r2SCAN+U predicts that tetragonal potassium vanadyl phosphate (space group #85) has a G of 22 GPa and a Young's modulus of 54 GPa.
DFT (r2SCAN) gives tetragonal V5Mn2Zn3 (space group #123) a V/N of 13.4 Å³/atom.
r2SCAN+rVV10 predicts that monoclinic NiAu4S3 (space group #6) (remark: the magnetic order is undecided) has a net magnetic moment μ of 0.04 μB per atom.
r2SCAN+U gives orthorhombic MnFeF5 (space group #67) a largest atom-resolved magnetic moment of 4.07 Bohr magnetons, a saturation magnetisation μ_0M_s of 0.00 T and a ferromagnetic stabilization energy relative to the lowest competing magnetic order of -79.7 meV per magnetic atom.
DFT (r2SCAN) gives CaAlO2 (space group Imma) a net magnetic moment μ of 0.00 μB per atom.
r2SCAN+rVV10 gives orthorhombic ZrTiAs2Te2 (space group #47) a G of 63 GPa and a Young's modulus of 150 GPa.
r2SCAN+U gives the (100) face of orthorhombic MnFe6In3GaTiO18 (space group #34) a surface energy per unit area of 1.26 J/m^2.
r2SCAN+rVV10 predicts that tetragonal Rb5S3F (space group #130) has a net magnetic moment μ of 0.00 μB per atom.
PBEsol+DMFT at 600 K with no U on the anions gives Cu3(AsO4)2 (space group P-1) (double counting: following, bands: pbesol, kelvin: 600) a magnetic-ion character at the poorer band edge in DMFT, set to 0 if gapless or if a wide band determines the gap of 38 %.
r2SCAN+U predicts that Mn2MoTc2F15 (space group Cc) has a G of 20 GPa and a Young's modulus of 46 GPa.
DFT (r2SCAN) predicts that orthorhombic MgGa2GeN4 (space group #31) has a net magnetic moment μ of 0.00 μB per atom.
DFT (r2SCAN) gives tetragonal Li8Fe7CoAs8 (space group #115) a heat of formation of -0.49 eV per atom.
DFT (r2SCAN) gives LiBePO4 (space group R3) a theoretical smallest direct band-gap energy Eg,dir of 7.17 eV.
DFT (r2SCAN) gives CoPtSi (space group Pnma) a bulk elastic modulus of 230 GPa.
DFT (PBEsol) gives orthorhombic ZrSnGe (space group #63) a V/N of 22.0 Å³/atom.
DFT (r2SCAN) predicts that triclinic NaLiCuOF2 (space group #2) has a largest atom-resolved magnetic moment of 0.62 Bohr magnetons, a saturation magnetisation μ_0M_s of 0.00 T and a ferromagnetic stabilization energy relative to the lowest competing magnetic order of -51 meV per magnetic atom.
r2SCAN+rVV10 gives tetragonal Ti2OSe2 (space group #139) a heat of formation of -1.93 eV per atom.
r2SCAN+rVV10 predicts that monoclinic GaSnSbSe5 (space group #11) has a density ρ of 5.14 g cm⁻³, a decomposition energy (negative if stable) of 38 meV/atom and an atomization energy per atom of 3.29 eV per atom.
DFT (r2SCAN) predicts that Cr3ZnB (space group Cmcm) has a heat of formation of -0.13 eV per atom.
r2SCAN+rVV10 predicts that triclinic RuPoBr6 (space group #1) has a net magnetic moment μ of 0.00 μB per atom.
DFT (r2SCAN) predicts that orthorhombic Rb2FeAl3 (space group #51) has a net magnetic moment μ of 0.00 μB per atom.
DFT (r2SCAN) gives rhombohedral YIn2N3 (space group #160) a heat of formation of -0.65 eV per atom.
hybrid DFT (HSE06) predicts that TlFeTe2 (space group P21/c) has a V/N of 34.6 Å³/atom.
DFT (PBEsol) gives Sc7HfO4N4 (space group P4/mmm) a net magnetic moment μ of 0.00 μB per atom.